LDA predicts that Hf3Cu2Ag in Cmm2 has a density of states within about 0.4 eV of the Fermi level of 0.523 states/eV per atom.
MACE-MPA-0 (machine-learned potential) predicts that ordered Mg0.25Cd0.75O in P-43m has a formation energy of -1.54 eV/atom.
BEEF-vdW gives Ba4SiGeS4Se4 in Pm an electron effective mass of 0.64 m_e.
WC gives Sc3Sb2Se in P-3m1 a volume of 23.1 Å³/atom.
PET-OMat-S (machine-learned potential) predicts that Sc2InYN4 in Cm has a volume of 12.7 Å³/atom.
HSE06 predicts that Ti2PdCu in P4/mmm has a bulk modulus of 157 GPa.
WC predicts that Pd3PtAg2S6 in P-3m1 (pressurized to 16 GPa) has a computed band gap of 0.00 eV.
LDA gives GaBr2I in P63/mmc (remark: doubtful: it relaxed to a cell whose proportions differ from the given one's by over 8%) a lowest optical phonon at the zone centre (negative if imaginary) of -25.57 cm⁻¹.
PET-OMat-S (machine-learned potential) predicts that MoPd3 in P63/mmc has a lowest optical phonon at the zone centre (negative if imaginary) of 83.20 cm⁻¹.
r2SCAN predicts that Zn3Al in C2/m (biaxially strained by -1% in the (010) plane) (remark: doubtful: the k-mesh, or the interpolation on it, may be too coarse) has a lattice constant b of 2.957 Å, a density of 6.250 g/cm³, a longest distance from Zn to its first shell of neighbours of 2.957 Å and a strain normal to the (010) plane of 1.397 %.
SevenNet-l3i5 (machine-learned potential) gives KSrPdAg in Amm2 a bulk modulus of 24 GPa.
HSE06 predicts that MoPt3 in P4/mmm has a density of states within about 0.2 eV of the Fermi level of 0.515 states/eV per atom and a mean Fermi velocity of 7.839 10⁵ m/s.